Simulation summary

Within PBEsol, Ba2SrTi3O9 (P3m1) is found to have a conduction-band effective mass of 0.81 m_0. A two-dimensional (2D) nanosheet of tetragonal Ge2CO2 (I-4m2) (3 layers) was studied in PBE+D3(BJ), where its avg. NN distance rNN equals 1.846 Å, its out-of-plane distance between the outermost atoms equals 16.64 Å and its average layer-to-layer distance equals 6.229 Å. An As-for-S substitution (AsS) (site 1 of 2) in rhombohedral InGaS3 (R32) (1 in 18) was studied in PBEsol (remark: doubtful: the moment doesn't fit the electron count, so bands are partly filled on this k-mesh), where its calculated HOMO-LUMO gap equals 0.000 eV. Within PBEsol, tetragonal NbSiAs (100) (P4/nmm) (6.9 Å film) is found to have a surface formation energy of 2.1 J/m^2.